Calculated properties

## hexagonal Ca3(BO3)P (space group P6_3/mmc)
r²SCAN results
average on-site force constant of Ca: 105 N/m
average on-site force constant of B: 655 N/m
average on-site force constant of P: 74 N/m
average on-site force constant of O: 321 N/m

## hcp Ni
r²SCAN results
average on-site force constant of Ni: 139 N/m